Calculations on Ni12Al2BiSb (Fmm2) with rev-vdW-DF2 yield a near-Fermi-level density of states (DOS, window half-width ≈ 0.4 eV) of 0.802 states/eV per atom.

Calculations on the (110) surface of Pd2LiBi (Fm-3m) (9.1 Å film) with PBEsol yield an E<sub>surf</sub> of 0.68 J m⁻².

Calculations on HfTa<sub>2</sub>NbC<sub>4</sub> (C2/m) with r²SCAN yield a length of lattice vector a of 10.58 angstrom, a lattice parameter b of 3.186 angstrom and a c of 5.518 angstrom.

Calculations on the (11-20) surface of MgInAlO4 (R3m) (6.6 Å film) with r²SCAN yield an ionization energy of 6.06 eV.

Calculations on Ge substituting for P (site 2 of 2) in In2Ga2P3As (Pmm2) (16.7% Ge) with PBEsol yield a length of lattice vector a of 4.068 angstrom, a lattice parameter b of 7.921 angstrom, a c of 5.852 angstrom, an average bond length at the dopant site (4 nearest neighbors) of 2.513 angstrom and a volumetric strain based on volume per atom of 1.407 %.

Calculations on CuGaW<sub>2</sub>O<sub>8</sub> (P2) with r²SCAN yield a length of lattice vector a of 4.610 angstrom, a lattice parameter b of 5.649 angstrom, a c of 4.926 angstrom and a lattice parameter β (conventional cell) of 90.60 °.

With PBEsol, we obtain for a Hf-for-Zr substitution (Hf<sub>Zr</sub>) in ZrTi<sub>2</sub>N<sub>3</sub> (P-3m1) (1 in 4) a near-Fermi-level density of states (DOS, window half-width ≈ 0.4 eV) of 0.371 states/eV per atom.

With PBEsol, we obtain for the AlBN<sub>2</sub> (010) surface (Cm) (4.0 Å film) an E<sub>surf</sub> of 2.76 J m⁻².